{"formula": "single Ir atom on S-deficient freestanding monolayer 1H-WS₂, two neighbouring S atoms removed from the top surface", "xc": "rev-vdW-DF2 on r²SCAN+rVV10 geometries", "remark": "not checked against measurements; the highest hop lies on one face, not in the crossing", "barrier to pass through the sheet from where it lands (from above) [eV]": 3.90, "barrier to pass through the sheet from where it lands (from below) [eV]": 1.34}
{"formula": "one Zn atom on free-standing graphene with a 555-777 divacancy", "xc": "HSE06+rVV10 on r²SCAN+rVV10 geometries", "remark": "not checked against measurements", "barrier to pass through the sheet from where it lands [eV]": 5.22}
{"formula": "one Mo atom on free-standing single-layer trigonal-prismatic (1H) MoS₂ with one top-face S vacancy, at 4% biaxial tensile strain", "xc": "rev-vdW-DF2 on r²SCAN+rVV10 geometries", "remark": "not checked against measurements; the top is a crossing of two electronic states; a lower path may be missing; a trap on the path costs more to leave; leaving the opening costs more", "barrier to pass through the sheet from where it lands (from above) [eV]": 1.87, "barrier to pass through the sheet from where it lands (from below) [eV]": 2.34}
{"formula": "single Bi adatom on suspended monolayer 1H (trigonal prismatic) MoS₂ with one Mo site occupied by Re", "xc": "RPBE on r²SCAN+rVV10 geometries", "remark": "not checked against measurements; assumes that the spin changes freely", "barrier to pass through the sheet from where it lands [eV]": 6.89}
{"formula": "single Zn adatom on a free-standing pristine 1H-NbS₂ monolayer", "xc": "r²SCAN+rVV10 on rev-vdW-DF2 geometries", "remark": "not checked against measurements; noisy, as this method makes the sheet falsely magnetic", "barrier to pass through the sheet from where it lands [eV]": 3.30}
{"formula": "one tin atom on an unsupported 1H-WSe₂ monolayer with a pair of selenium vacancies stacked directly above one another in the two faces", "xc": "r²SCAN+rVV10", "remark": "not checked against measurements", "barrier to pass through the sheet from where it lands [eV]": 2.95}
{"formula": "single Na atom on freestanding 1T-TiS₂ monolayer with two S vacancies at nearest sites on opposite faces", "xc": "r²SCAN+rVV10", "remark": "not checked against measurements; the empty opening is metastable; assumes that the spin changes freely", "barrier to pass through the sheet from where it lands [eV]": 2.08}
{"formula": "one Cd atom on free-standing graphene with a divacancy whose 4 rim atoms are each terminated by one H", "xc": "r²SCAN+rVV10", "remark": "not checked against measurements", "barrier to pass through the sheet from where it lands [eV]": 3.90}
{"formula": "single Cu atom on freestanding pristine hexagonal bilayer SiO₂", "xc": "RPBE on r²SCAN+rVV10 geometries", "remark": "not checked against measurements; a trap on the path costs more to leave", "barrier to pass through the sheet from where it lands [eV]": 0.51}
{"formula": "one Sb atom on free-standing pristine monolayer GaSe", "xc": "rev-vdW-DF2 on r²SCAN+rVV10 geometries", "remark": "not checked against measurements; assumes that the spin changes freely", "barrier to pass through the sheet from where it lands [eV]": 0.79}
{"formula": "one Pd atom on unsupported monolayer h-BN with a di-vacancy defect", "xc": "RPBE on r²SCAN+rVV10 geometries", "remark": "not checked against measurements; leaving the opening costs more", "barrier to pass through the sheet from where it lands [eV]": 0.87}
{"formula": "one Al atom adsorbed on 2% biaxially tensile-strained free-standing pristine monolayer 1H-WSe₂", "xc": "r²SCAN+rVV10", "remark": "not checked against measurements; the saddle is unconfirmed", "barrier to pass through the sheet from where it lands [eV]": 1.72}
{"formula": "one Mo atom on free-standing monolayer 1H-MoSe2 with one Se vacancy in the upper face", "xc": "RPBE on r²SCAN+rVV10 geometries", "remark": "not checked against measurements; the top is a crossing of two electronic states; from below, a trap on the path costs more to leave; assumes that the spin changes freely", "barrier to pass through the sheet from where it lands (from above) [eV]": 2.72, "barrier to pass through the sheet from where it lands (from below) [eV]": 0.20}
{"formula": "single Zn atom on S-deficient freestanding monolayer 1H-WS₂, two neighbouring S atoms removed from the top surface", "xc": "rev-vdW-DF2 on r²SCAN+rVV10 geometries", "remark": "not checked against measurements; assumes that the spin changes freely", "barrier to pass through the sheet from where it lands (from above) [eV]": 3.83, "barrier to pass through the sheet from where it lands (from below) [eV]": 3.83}
{"formula": "single In atom on a suspended 1T-PtSe₂ monolayer containing a single Pt vacancy", "xc": "rev-vdW-DF2 on r²SCAN+rVV10 geometries", "remark": "not checked against measurements; may not be converged; a trap on the path costs more to leave; from below, a trap on the path costs more to leave; leaving the opening costs more", "barrier to pass through the sheet from where it lands (from above) [eV]": 0.72, "barrier to pass through the sheet from where it lands (from below) [eV]": 1.34}
{"formula": "one Na atom on free-standing single-layer trigonal-prismatic (1H) MoS₂ with one top-face S vacancy, at 2% biaxial tensile strain", "xc": "rev-vdW-DF2 on r²SCAN+rVV10 geometries", "remark": "not checked against measurements", "barrier to pass through the sheet from where it lands (from above) [eV]": 6.18, "barrier to pass through the sheet from where it lands (from below) [eV]": 5.92}
{"formula": "one Bi atom on free-standing graphene with a single C vacancy", "xc": "RPBE on r²SCAN+rVV10 geometries", "remark": "not checked against measurements", "barrier to pass through the sheet from where it lands [eV]": 7.23}
{"formula": "one Fe atom on free-standing pristine monolayer 1H-WSe2", "xc": "rev-vdW-DF2 on r²SCAN+rVV10 geometries", "remark": "not checked against measurements; the saddle is unconfirmed; assumes that the spin changes freely", "barrier to pass through the sheet from where it lands [eV]": 0.93}
{"formula": "lone aluminum adatom on suspended monolayer 1H-TaS₂ with one oxygen dopant replacing an S atom of the upper face", "xc": "RPBE on rev-vdW-DF2 geometries", "remark": "not checked against measurements", "barrier to pass through the sheet from where it lands (from above) [eV]": 2.68, "barrier to pass through the sheet from where it lands (from below) [eV]": 2.60}
{"formula": "one lead atom on free-standing monolayer 1H-WS₂ with a vacancy of one tungsten and three of its sulfur neighbours (cut from the upper face)", "xc": "rev-vdW-DF2 on r²SCAN+rVV10 geometries", "remark": "not checked against measurements; leaving the opening costs more", "barrier to pass through the sheet from where it lands (from above) [eV]": 1.65, "barrier to pass through the sheet from where it lands (from below) [eV]": 1.82}
{"formula": "single Pb adatom on a free-standing pristine 1T-ZrS₂ monolayer", "xc": "HSE06+rVV10 on r²SCAN+rVV10 geometries", "remark": "not checked against measurements; may not be converged; assumes that the spin changes freely", "barrier to pass through the sheet from where it lands [eV]": 4.40}
{"formula": "single hafnium adatom on suspended monolayer GaS without defects", "xc": "RPBE on r²SCAN+rVV10 geometries", "remark": "not checked against measurements; a trap on the path costs more to leave; the highest hop lies on one face, not in the crossing", "barrier to pass through the sheet from where it lands [eV]": 0.11}
{"formula": "free-standing h-BN monolayer with one B vacancy and one Ir adatom, at 6% biaxial tensile strain", "xc": "rev-vdW-DF2 on r²SCAN+rVV10 geometries", "remark": "not checked against measurements; leaving the opening costs more", "barrier to pass through the sheet from where it lands [eV]": 0.73}
{"formula": "one Ru atom on free-standing graphene with a hexavacancy (one ring removed)", "xc": "r²SCAN+rVV10", "remark": "not checked against measurements; the atom falls into the opening, which then holds it; leaving the opening costs more", "barrier to pass through the sheet from where it lands [eV]": 0.00}